formula & space group & case & theory & remark & result \\
\hline
gas-phase ion-pair formation e⁻ + SiI(OMe)3 → Si(OMe)3⁺ + I⁻ + e⁻ & - & - & B2GP-PLYP-D3(BJ)//ωB97X-D3(BJ) & not checked against measurements & 0 K thermochemical limit for the reaction 6.66 eV \\
tetragonal (P42/nmc) Hf0.5Zr0.5O2 with Sr on 3.12% of the cation sites and compensating vacancies on 1.56% of the O sites & - & clamped to the polar phase's (111) plane at +1% biaxial strain, in its own lowest orientation, one quasi-random Zr16Hf15SrO63 cell & DFT-LDA & not checked against measurements; the tetragonal cell is distorted, and is tetragonal only on average & ε_∞ (mean) 5.32 \\
low-density a-InGaZnO4 (ρ = 5.53 g/cm³) & - & Zn atom (bonded to 4 O; 3.84 Å from the defect) at an O vacancy (charge 0; the missing O was bonded to 2 Ga and 3 Zn; nearest metals Zn at 1.7 Å, Ga at 1.7 Å, Ga at 2.3 Å, Zn at 2.4 Å and Zn at 2.5 Å) & HSE06 on r²SCAN geometries & such values missed their lab check; a learned potential made the glass; the sign means little, as η is near 1 & ⁶⁷Zn quadrupolar coupling constant C_Q 16.9 MHz \\
the aqueous cleavage of the Hf-O bond of Hf(OH)3-OTi(OH)3 (a cluster model of doped or mixed HfO2) by HF with H3O⁺ & - & 3 further explicit waters, etchant at 1 mol/L, its parts already together, a path on which the metal first binds the new group & ωB97M-V/C-PCM//B3LYP-D4 & this method missed its lab check; in ωB97M-V/SMD it lies below a neighboring minimum, so is no barrier from that side; includes the metal's uptake of water; the metal may hold too few waters; forms with a further bridge, which can be much lower, were left out & free energy of the second transition state (2 hydrogen transfers) with respect to the isolated reactants at 25 °C -115.4 kJ/mol \\
Os & P63/mmc & free-standing (0001) nanofilm (thickness 4.97 nm), 23 atomic layers & r2SCAN meta-GGA & this method missed its lab check on elements' work functions & work function 5.35 eV \\
conversion of Ta(NH)I2* + H* to Ta(NH)I* + HI* on the N termination of ε-TaN(10-11) & - & - & r²SCAN+rVV10//rev-vdW-DF2 & this method puts whole depositions too far uphill & reaction energy relative to isolated adsorbed species, without coadsorbate interactions 2.60 eV \\
O vacancy with Mg in place of Hf beside it near the interface of amorphous HfO2 on amorphous In2O3 & - & 0.0 Å into the amorphous HfO2 from interface 1 & HISS & one site in one model; the same calculation in HSE06 missed its lab check & (+2/0) charge transition level above the VBM of amorphous In2O3 1.91 eV \\
unimolecular gas-phase decomposition of SiH2(CF3) to SiH2 + CF3 & - & - & B2GP-PLYP-D3(BJ)//ωB97X-D3(BJ) & not checked against measurements & D_0 2.63 eV \\
GaN(10-10) with all outermost Ga and N atoms singly capped by F and H respectively & - & etch step *NH + HCl(g) → Cl (on 1 Ga) + *NH-H (HCl splitting its H-Cl bond), 0.99 nm² cell & RPBE//r²SCAN+rVV10 & not checked against measurements & activation barrier relative to the adsorbed reactants 2.19 eV; transition-state energy minus the sum of the isolated reactant energies 2.15 eV; reverse barrier height 0.47 eV \\
gaseous SiCl(OMe) & - & name: chloro(methoxo)silicon & ωB97M-V without VV10//ωB97X-D3(BJ) & not checked against measurements & average static electronic dipole polarizability 9.02 Å3 \\
amorphous mixed oxide of indium, gallium and zinc in the atomic proportions 1:1:2 & - & H atom (of a hydroxyl; nearest O at 0.966 and 2.61 Å; its O has Ga at 1.88 Å (which has 4 O), In at 2.15 Å (4 O)) at interstitial H (charge -1; as a hydroxyl; nearest metals Ga at 2.4 Å, In at 2.6 Å, Zn at 2.9 Å, Ga at 3.1 Å and Ga at 3.3 Å) & LAK on r²SCAN geometries & such values missed their lab check, which had only other elements; a learned potential made the glass; metals trap two of the electrons, and in HSE06 such forms are almost never as stable as charge +1; includes a lasting rearrangement of the glass & C_Q (e²qQ/h) of ²H 0.299 MHz; EFG asymmetry parameter η 0.07 \\
WSi2 & I4/mmm & C11b structure, in tension along [101], other stresses relaxed & DFT (PBEsol) & - & true stress at 1% tensile strain 5.00 GPa; true stress at 2.5% tensile strain 11.8 GPa; true stress at 5% tensile strain 21.0 GPa; true stress at 7.5% tensile strain 28.1 GPa; true stress at 10% tensile strain 33.3 GPa \\
the gas-phase dissociative electron attachment e⁻ + Ir(PMe3) → Ir⁻ + PMe3 & - & - & CCSD(T)//ωB97X-D3(BJ) & not checked against measurements & 0 K thermochemical limit for the reaction 1.18 eV \\
ordered Hf0.5Zr0.5O2 & Pc & Co-on-Hf substitution, net spin 5 μB at charge 0 and 4 μB at charge -1 & HSE06 hybrid DFT & the same atoms are lower as another defect & transition level ε(0/-) measured from the VBM 0.97 eV; transition level ε(0/-) measured down from the CBM 4.65 eV \\
a free-standing (010) film of 6 cation layers cut from monoclinic (P21/c) ZrO2 & - & at -3% biaxial strain, bare & LDA on r²SCAN+rVV10 geometries & not checked against measurements & surface energy (mean of both faces, relative to the equally strained crystal) 1.57 J/m²; energy relative to the unstrained bulk monoclinic (P21/c) phase 427.5 meV per cation; bulk energy change from the unstrained monoclinic (P21/c) phase to the parent crystal at the slab's strain 15.5 meV per cation; absolute value of the vacuum-level discontinuity across the film 0.00 eV \\
coherently strained Os on Rh(100) & - & 3 monolayers & r²SCAN+rVV10 & - & work function Φ 5.39 eV; shortest adlayer–Rh(substrate) interatomic distance, first adlayer 2.66 Å; mean Bader charge per first-layer atom 0.05 e; layer-resolved Hirshfeld spin moment per atom of the top layer, absolute value 0.00 Bohr magnetons; d-band center (ε_d) of the topmost layer relative to E_F -1.63 eV \\